DFT results

[BLYP] Bi3Ca9N2 [P-3m1, #164], neutral Ca vacancy (13-fold site), 28-atom supercell, elemental reference states (remark: doubtful: it includes the strain energy of another functional's geometry): ΔE_f = 0.08 eV
[PBEsol] Ca2MgPd4Sb3 [P-4m2, #115], neutral Mg on the Pd site (site 2 of 3), 30-atom supercell, elemental reference states: ΔE_f = 0.30 eV
[SevenNet-l3i5 (machine-learned potential)] AgBaBiS3 [P21/m, #11], neutral Ag vacancy, 24-atom supercell, elemental reference states: ΔE_f = 0.16 eV
[r²SCAN] BaMg6Zn4 [P-6m2], neutral Zn vacancy (9-fold site), 33-atom cell, from the pure elements: ΔE_f = 1.02 eV
[SevenNet-l3i5 (machine-learned potential)] Hf2PdNi9 [P4/mmm], neutral Ni vacancy (site 3 of 4), 48-atom cell, from the pure elements: ΔE_f = 1.67 eV
[r²SCAN] Hf2GaC [R3m], neutral Ga-on-C antisite, 28-atom cell, from the pure elements: ΔE_f = 4.64 eV
[PET-OMat-S (machine-learned potential)] Ag4Al7 [P1, #1], neutral interstitial N atom, Al-rich environment, 33 atoms per supercell: ΔE_f = -0.74 eV
[LDA] HfI6Ti [P-31m, #162], neutral I vacancy, 24-atom supercell, elemental reference states (remark: doubtful: it includes the strain energy of another functional's geometry): ΔE_f = 3.44 eV
[LDA] CdHgC4N4S4 [P1], neutral C interstitial, 28-atom cell, from the pure elements (remark: doubtful: it includes the strain energy of another functional's geometry): ΔE_f = 2.63 eV
[MACE-MPA-0+D3(BJ) (machine-learned potential)] BiIn2P [I-42d, #122], neutral Bi vacancy, 32-atom supercell, elemental reference states: ΔE_f = 1.40 eV
[HSE06] AuCu2Mg [P4/mmm, #123], neutral interstitial N atom, 32-atom supercell, elemental reference states (remark: doubtful: it includes the strain energy of another functional's geometry): ΔE_f = 1.33 eV
[PET-OMat-S (machine-learned potential)] Y2Cu3Zn4Al [P-4m2], neutral Al interstitial, 40-atom cell, from the pure elements: ΔE_f = 0.50 eV
[r²SCAN] Sr2Au4Al3Ge [P-4m2], neutral Al vacancy (4-fold site), 40-atom cell, from the pure elements: ΔE_f = 0.46 eV
[MACE-MPA-0+D3(BJ) (machine-learned potential)] CuKSe [P63/mmc, #194], neutral K self-interstitial, 24-atom supercell, elemental reference states: ΔE_f = 1.81 eV
[PBEsol] Pt3CuAl6 [P3m1], neutral Cu-on-Al antisite (site 5 of 6), 40-atom cell, from the pure elements: ΔE_f = 1.32 eV
[optB88-vdW] Ba3O4Zn [R-3c, #167], neutral Ba vacancy, 32-atom supercell, elemental reference states (remark: doubtful: it includes the strain energy of another functional's geometry): ΔE_f = 7.38 eV
[r²SCAN] Ca2Pt3InGa4 [P-4m2], neutral Pt-on-Ga antisite (site 1 of 3), 30-atom cell, from the pure elements: ΔE_f = 0.75 eV
[r2SCAN+rVV10] MnSi2Zr6 [P31m, #157], neutral Si vacancy, 27-atom supercell, elemental reference states: ΔE_f = 3.59 eV
[PBEsol+D3(BJ)] In3O2Sr9 [P-3m1, #164], neutral In self-interstitial, 28-atom supercell, elemental reference states (remark: doubtful: it includes the strain energy of another functional's geometry): ΔE_f = 1.84 eV
[r2SCAN+SOC] GaLa2NY [P4/mmm, #123], neutral Y self-interstitial, 30-atom supercell, elemental reference states (remark: doubtful: it includes the strain energy of another functional's geometry): ΔE_f = 3.71 eV
[GAM] InGa5AlAs7 [R3m], neutral As vacancy (site 4 of 7), 42-atom cell, from the pure elements (remark: doubtful: it includes the strain energy of another functional's geometry): ΔE_f = 2.41 eV
[r²SCAN] Cd7Se8Zn [Cm, #8], neutral Se vacancy (site 8 of 8), 32-atom supercell, elemental reference states: ΔE_f = 2.91 eV
[WC] Al2CoTi2 [I4mm, #107], neutral Ti on the Co site, 25-atom supercell, elemental reference states (remark: doubtful: it includes the strain energy of another functional's geometry): ΔE_f = 1.77 eV
[PBEsol] AlFe3 [Fm-3m, #225], neutral Al on the Fe site (next to 8 Fe), Al-rich environment, 32 atoms per supercell: ΔE_f = -0.47 eV